Within HSE06, In₇Sn₂ in P-31m (+1.6% (11-20) biaxial strain, out-of-plane dimension fixed) (remark: doubtful) is found to have an electronic DOS in a window of about ±0.2 eV centered on the Fermi energy of 0.415 states/eV per atom.
Within rVV10, ZrAuCl6 in P-1 (-3% biaxial strain in the (010) plane, other dimensions held) (remark: without LO-TO splitting) is found to have a highest phonon wavenumber at q = 0 (without LO–TO splitting) of 338 cm⁻¹.